DFT results

r²SCAN+rVV10 gives the reaction BH3(g) → BH2* + H* (dissociative adsorption; BH2 goes to the C atom and H to the Si atom) at an atom of a step's edge and a top atom bonded to it (bare Si and bare C) on bilayer-stepped 4H-SiC(0001̄), otherwise H-saturated (in-plane supercell area 2.62 nm²) a TS distance between the B and C atoms that become bonded of 1.70 Å, a TS distance between the H and Si atoms that become bonded of 2.53 Å, a TS bond length of the B–H bond that is cleaved of 1.25 Å and a lower limit of the transition-state imaginary frequency of 153 cm^-1.